DFT results

With DFT (r2SCAN), we obtain for Ba4CaCu3O8 (barium calcium copper oxide) [#139] a crystallographic density D_x of 5.72 g cm⁻³, an energy relative to the most stable decomposition products of 19 meV per atom, a cohesion energy of 4.93 eV/atom and a density of states at the Fermi level of 0.12 per eV per atom. Calculations on Rb2KFeF5 [Fmmm] with r²SCAN+U yield a crystallographic density D_x of 3.66 g cm⁻³. Calculations on CrCl2 [Pnnm] (double counting: following, kelvin: 600) with PBEsol+DMFT at 600 K, paramagnetic yield a DMFT band gap in the paramagnetic phase of 1.7 eV, a maximum persistent local magnetic moment along one axis in the paramagnetic state (DMFT) of 3.9 μ_B and a max. local √⟨m_z²⟩ (DMFT) of 4.00 μ_B. With DFT (r2SCAN), we obtain for BaSrBr2F2 [#99] a crystallographic density D_x of 4.93 g cm⁻³ and a cohesion energy of 4.78 eV/atom. With DFT (r2SCAN), we obtain for AgPb2SbTe4 [#123] a crystallographic density D_x of 7.58 g cm⁻³, an energy relative to the most stable decomposition products of 93 meV per atom, a cohesion energy of 2.73 eV/atom and a density of states at the Fermi level of 0.22 per eV per atom. Calculations on Cs2RbGdCl6 (cesium rubidium gadolinium chloride) [#225] with DFT (r2SCAN) yield a largest local moment of 6.94 μ_B, a magnetization of 0.22 T and a magnetic energy difference ΔE = E_other − E_FM (lowest-energy other order) of 0.0 meV per magnetic atom. Calculations on Heusler Cu2HfAl with DFT (r2SCAN) yield a cell volume per atom of 14.6 Å^3/atom. Calculations on TiAl3-type NbGa3 with DFT-PBE yield a crystallographic density D_x of 7.79 g cm⁻³, an energy relative to the most stable decomposition products of -19 meV per atom, a cohesion energy of 4.02 eV/atom and a density of states at the Fermi level of 0.18 per eV per atom. Calculations on ZnCoCrO4 (zinc cobalt chromium oxide) [#115] with r²SCAN+U yield a largest local moment of 2.41 μ_B, a magnetization of 0.00 T and a magnetic energy difference ΔE = E_other − E_FM (lowest-energy other order) of -25.6 meV per magnetic atom. With r²SCAN+U, we obtain for Pt2CrO6 (platinum chromium oxide) [#136] a cell volume per atom of 10.5 Å^3/atom. Calculations on LaBiO2Te [#63] with DFT-PBE yield a net magnetic moment μ of 0.00 Bohr magnetons per atom. With r²SCAN+rVV10, we obtain for Mg3As2Cl12 [#143] a cell volume per atom of 26.2 Å^3/atom.